a-SiO$_2$ with a surface OH coverage of 4.1 per nm², (1,3-cyclohexadiene)(p-cymene)ruthenium adsorbed, 1.45 nm² cell by transition-state theory on optB88-vdW//r2SCAN+rVV10 (remark: not checked against measurements; one patch of a glass that a learned potential made; the slab has a lower form) => activation energy of non-dissociative desorption at 250 °C (Arrhenius) 1.43 eV, log10 of the rate coefficient for molecular desorption in s⁻¹ at 150 °C 2.0, log10 of the rate coefficient for molecular desorption in s⁻¹ at 250 °C 5.2, log10 of the rate coefficient for molecular desorption in s⁻¹ at 350 °C 7.4, log10 of the rate coefficient for molecular desorption in s⁻¹ at 450 °C 9.0
β-Si3N4(0001) with 6.0 OH and 6.0 NH per nm², (cyclopentadienyl)tris(dimethylamido)hafnium adsorbed, 1.50 nm² cell by transition-state theory on HSE06-D3(BJ)//r2SCAN+rVV10 (remark: not checked against measurements; the slab has a lower form) => activation energy of non-dissociative desorption at 250 °C (Arrhenius) 0.68 eV, log10 of the rate coefficient for molecular desorption in s⁻¹ at 150 °C 10.9, log10 of the rate coefficient for molecular desorption in s⁻¹ at 250 °C 12.5
pristine W(110), tetrakis(dimethylamido)hafnium adsorbed on a full inhibitor layer of HCOOH (bound by HCOOH → CHO2* + ½ H2; 7.4 per nm²), less one molecule per cell,, 1.48 nm² cell by transition-state theory on optB88-vdW//r2SCAN+rVV10 (remark: not checked against measurements; a better pose may have been missed; with estimated vibrations) => activation energy of non-dissociative desorption at 250 °C (Arrhenius) 0.94 eV, log10 of the rate coefficient for molecular desorption in s⁻¹ at 150 °C 7.9, log10 of the rate coefficient for molecular desorption in s⁻¹ at 250 °C 10.0, log10 of the rate coefficient for molecular desorption in s⁻¹ at 350 °C 11.5
amorphous HfO2 with 6.7 OH per nm², tricarbonyl(trimethylenemethane)ruthenium adsorbed on a full inhibitor layer of trimethoxy(propyl)silane (bound by Si(nPr)(OMe)3 + H* → SiC5H13O2* + CH4O; 2.5 per nm²), less one molecule per cell,, 1.19 nm² cell by transition-state theory on HSE06-D3(BJ)//r2SCAN+rVV10 (remark: not checked against measurements; one patch of a glass that a learned potential made; with estimated vibrations) => activation energy of non-dissociative desorption at 250 °C (Arrhenius) 0.64 eV, log10 of the rate coefficient for molecular desorption in s⁻¹ at 150 °C 9.9, log10 of the rate coefficient for molecular desorption in s⁻¹ at 250 °C 11.4, log10 of the rate coefficient for molecular desorption in s⁻¹ at 350 °C 12.4
a-Al$_2$O$_3$ with a surface OH coverage of 7.2 per nm², aniline adsorbed, 1.11 nm² cell by transition-state theory on HSE06-D3(BJ)//r2SCAN+rVV10 (remark: not checked against measurements; one patch of a glass that a learned potential made; the slab has a lower form) => activation energy of non-dissociative desorption at 250 °C (Arrhenius) 1.37 eV, log10 of the rate coefficient for molecular desorption in s⁻¹ at 150 °C 1.7, log10 of the rate coefficient for molecular desorption in s⁻¹ at 250 °C 4.8, log10 of the rate coefficient for molecular desorption in s⁻¹ at 350 °C 6.9, log10 of the rate coefficient for molecular desorption in s⁻¹ at 450 °C 8.4